DFT results

At the HSE06 level, a C atom (bonded to 3 Si at 1.84 Å; 0.0 Å from the defect's centre; 0.9 Å into the 4H-SiC from the interface at the C face (000-1) of 4H-SiC) at a C dangling bond (backed by three Si) (charge 0; spin moment 1 μB; 0.9 Å into the 4H-SiC from the interface at the C face (000-1) of 4H-SiC) in a stack of model 2 of the polar SiO₂/4H-SiC interfaces (remark: one small model of the interface) shows a q_C (IAO, ground state) of -0.82 e.